{"compound": "cobalt monoaluminide", "space_group": "#221", "system": "bound B–vacancy pair, with the vacancy on the Al site,, B adjacent to 8 Co and 6 Al", "method": "r²SCAN", "remark": "run without spin, though r2SCAN would give the crystal moments; rough, from a coarse k-mesh", "relaxation volume [Å^3]": -7.6}
{"compound": "1T-HfS2", "space_group": "P-3m1", "system": "W on Hf's site", "method": "r2SCAN+rVV10", "dNN(W–S) at q = +1 [Å]": 2.31, "off-center distance of the W dopant, charge state +1 [Å]": 0.14, "dNN(W–S) at q = 0 [Å]": 2.46, "off-center distance of the W dopant, charge state 0 [Å]": 0.01, "dNN(W–S) at q = -1 [Å]": 2.51, "off-center distance of the W dopant, charge state -1 [Å]": 0.00}
{"compound": "C_O in the TiN(001)/a-HfO2/TiN(001) stack with 5.2 excess O per nm²", "system": "electrode surface layer at interface 1, local coordination 1×Hf + 1×Ti, areal concentration 8.6×10¹³ cm⁻²", "method": "HSE", "remark": "one site in one model; the defect moves or rebonds away from this site", "carbon Bader charge [e]": -0.86}
{"compound": "Li2LaTa2O7", "space_group": "I4/mmm", "system": "r2SCAN structure", "method": "r2SCAN+SOC", "⟨vF⟩ [×10⁵ m/s]": 5.32}
{"compound": "gas-phase reaction SiMe3(NiPr2) → SiHMe3 + iPrN=CMe2", "method": "PBE0-D3(BJ)", "remark": "not checked against measurements", "HTS − H_reactants at 298 K, single step [kJ/mol]": 313.8, "entropy of activation at 298 K and 1 bar (one step) [J/(mol K)]": -12}
{"compound": "polar orthorhombic (Pca21) ZrO2 with Mg on 3.12% of the cation sites and compensating vacancies on 1.56% of the O sites", "system": "(001) film at +2% biaxial strain, one quasi-random Zr31MgO63 cell, uniform polarization reversal through the tetragonal structure", "method": "r2SCAN+rVV10", "remark": "not checked against measurements; the tetragonal structure is no minimum here, so the path may pass by others", "energy of the polarization-reversed state with respect to the starting state, for a fixed dopant arrangement [meV per formula unit]": 7.4, "half the switched polarization along c [μC cm⁻²]": 41.7}
{"compound": "H-covered GaN(0001)-2×2 with N adatoms", "system": "neutral In atom on Ga's site, 1.05 nm² cell", "method": "r2SCAN+rVV10", "Bader charge of the In atom (in the top atomic layer (a covered site)) [e]": 1.41, "Bader charge of the In atom (in the top atomic layer (a site that bears an adatom)) [e]": 1.56, "Bader charge of the In atom (in the third atomic layer) [e]": 1.55, "Bader charge of the In atom (in the fifth atomic layer) [e]": 1.58}
{"compound": "a-HfO2, initial OH density 6.7 nm⁻², OH → Br exchange 6.7 nm⁻²", "system": "periodic surface cell, 1.20 nm² in area", "method": "r2SCAN+rVV10", "remark": "a rebuilt layer, which a real surface needn't reach; from a provisional projection; one patch of a glass that a learned potential made", "initial-state average ICOHP of the back bonds to O left unbroken, for surface Hf that gains 1 added Br neighbors [eV]": -4.86, "bond-averaged ICOHP for intact back bonds from surface Hf with 1 added Br to neighboring O, after modification [eV]": -4.73}
{"compound": "an O vacancy in a stack of monoclinic HfO2(001) between TaC(001) electrodes", "system": "6.3 Å from the electrode's outer plane at interface 1, in the monoclinic HfO2, at a site bonded to 3 Hf, 7.5×10¹³ per cm²", "method": "r²SCAN", "remark": "one site in one model", "defect charge state q at the Fermi level of the electrode [e]": 0.00, "Bader electron transfer from the defect to the electrode": -0.01, "shortest distance between Hf atoms across the vacancy [Å]": 3.32}
{"compound": "aqueous species Fe(C2H7O7P2)(H2O)4²⁺", "system": "octahedral, sextet, ligand bound by 2 phosphoryl O, protonated at alcohol O and phosphoryl O ×3; ligand, in any protonation state: 1-hydroxyethane-1,1-diphosphonate", "method": "B3LYP-D4/C-PCM with no outer waters", "shortest bond length from Fe to the ligand's phosphoryl O [Å]": 1.919, "longest bond length from Fe to the ligand's phosphoryl O [Å]": 1.999, "shortest Fe–Ow bond distance [Å]": 2.069, "longest Fe–water bond distance [Å]": 2.080}
{"compound": "bare Rh(111)", "system": "reaction C5H5* → C5H4* + H* (ligand's decomposition on a metal; following CpH → C5H5* + H), 0.99 nm² cell", "method": "transition-state theory on rev-vdW-DF2//r2SCAN+rVV10", "remark": "its electronic state is in doubt; r2SCAN+rVV10's magnetism here may be an artefact", "common logarithm of the reaction rate constant over the barrier (s⁻¹) at T = 100 °C": -0.1, "common logarithm of the reaction rate constant over the barrier (s⁻¹) at T = 200 °C": 2.7, "common logarithm of the reaction rate constant over the barrier (s⁻¹) at T = 300 °C": 4.6, "common logarithm of the reaction rate constant over the barrier (s⁻¹) at T = 400 °C": 5.9}
{"compound": "a-InGaZnO4 obtained at a quenching rate of 3 K ps⁻¹", "system": "O atom (bonded to 1 In, 1 Ga and 1 Zn; 2.69 Å from the defect) at interstitial H (charge -1; as H on metal; nearest metals Ga at 1.6 Å, Zn at 1.8 Å, Zn at 2.5 Å, Ga at 2.6 Å and Zn at 2.7 Å)", "method": "r²SCAN", "remark": "such values missed their lab check; a learned potential made the glass; usually not the lowest form at this charge", "NQCC C_Q for ¹⁷O [MHz]": 4.43, "electric-field-gradient (EFG) asymmetry η": 0.79}